Calculated properties

DFT (r2SCAN) gives HfTi2Fe4As4 (No. 6) a size of the spin moment per titanium atom with spin-orbit interaction included of 0.30 Bohr magnetons.
r2SCAN+U predicts that PbFe2PaO8 (No. 119) has a size of the spin moment per iron atom with spin-orbit interaction included of 3.55 Bohr magnetons and a net spin moment with SOC of 0.19 μB per formula unit.